1. GeRh5V2 [Pbam, #55]: r2SCAN electrons per atom (filled shells, V 3d) 3.7, band centre from the Fermi level (filled shells, V 3d) -2.53 eV, electrons per atom (filled shells, Rh 4d) 8.3, band centre from the Fermi level (filled shells, Rh 4d) -3.21 eV, electrons per atom (filled shells, Ge 4s) 1.3, band centre from the Fermi level (filled shells, Ge 4s) -10.16 eV
2. C17H10ClN3O2 [P-1, #2]: r2SCAN+rVV10 electrons per atom (filled shells, N 2p) 3.1, band centre from the valence band top (filled shells, N 2p) -4.64 eV, electrons per atom (filled shells, Cl 3p) 5.1, band centre from the valence band top (filled shells, Cl 3p) -3.51 eV
3. Mn2InPaO6 [R3]: r2SCAN+U electrons per atom (filled shells, Mn 3d) 5.2, band centre from the valence band top (filled shells, Mn 3d) -2.25 eV, electrons per atom (filled shells, In 5s) 0.6, band centre from the valence band top (filled shells, In 5s) -5.81 eV, electrons per atom (filled shells, In 5p) 0.7, band centre from the valence band top (filled shells, In 5p) -4.22 eV
4. Bi2Cl9Fr3 [P-3m1, #164]: r2SCAN+rVV10 electrons per atom (filled shells, Bi 6s) 2.0, band centre from the valence band top (filled shells, Bi 6s) -9.10 eV, electrons per atom (filled shells, Bi 6p) 1.9, electrons per atom (filled shells, Cl 3p) 5.5, band centre from the valence band top (filled shells, Cl 3p) -1.89 eV
5. LaAl(PO4)2 [P-3]: r2SCAN electrons per atom (filled shells, P 3p) 1.0, band centre from the valence band top (filled shells, P 3p) -5.02 eV, electrons per atom (filled shells, O 2p) 5.0, band centre from the valence band top (filled shells, O 2p) -2.64 eV
6. C24H22K2O12P4 [P-1, #2]: r2SCAN+rVV10 electrons per atom (filled shells, K 3p) 6.0, band centre from the valence band top (filled shells, K 3p) -11.56 eV, electrons per atom (filled shells, H 1s) 0.6, band centre from the valence band top (filled shells, H 1s) -5.98 eV, electrons per atom (filled shells, C 2p) 2.9, band centre from the valence band top (filled shells, C 2p) -4.35 eV
7. Mn2SnTi [Fm-3m, #225]: r2SCAN electrons per atom (filled shells, Mn 3d) 5.8, band centre from the Fermi level (filled shells, Mn 3d) -2.51 eV, electrons per atom (filled shells, Ti 3d) 3.1, band centre from the Fermi level (filled shells, Ti 3d) -1.35 eV, electrons per atom (filled shells, Sn 5s) 1.4, band centre from the Fermi level (filled shells, Sn 5s) -8.58 eV
8. F3La [P63cm, #185]: r2SCAN electrons per atom (filled shells, La 5d) 0.9, band centre from the valence band top (filled shells, La 5d) -2.16 eV, electrons per atom (filled shells, La 4f) 0.2, band centre from the valence band top (filled shells, La 4f) -1.39 eV, electrons per atom (filled shells, F 2p) 5.5, band centre from the valence band top (filled shells, F 2p) -1.32 eV
9. Cu3GeSc3Si2 [P-62m, #189]: r2SCAN electrons per atom (filled shells, Ge 4p) 3.6, band centre from the Fermi level (filled shells, Ge 4p) -3.19 eV, electrons per atom (filled shells, Si 3p) 3.5, band centre from the Fermi level (filled shells, Si 3p) -2.96 eV
10. C3HO6Tb [Pnma]: r2SCAN+rVV10 electrons per atom (filled shells, O 2p) 4.7, band centre from the valence band top (filled shells, O 2p) -3.45 eV
11. B2Rh3Yb [P6/mmm, #191]: r2SCAN electrons per atom (filled shells, B 2p) 2.3, band centre from the Fermi level (filled shells, B 2p) -4.67 eV
12. Ga8Pd [I4/mmm, #139]: r2SCAN electrons per atom (filled shells, Pd 4d) 9.3, band centre from the Fermi level (filled shells, Pd 4d) -3.50 eV, electrons per atom (filled shells, Ga 4s) 1.2, band centre from the Fermi level (filled shells, Ga 4s) -5.46 eV, electrons per atom (filled shells, Ga 4p) 1.8, band centre from the Fermi level (filled shells, Ga 4p) -4.34 eV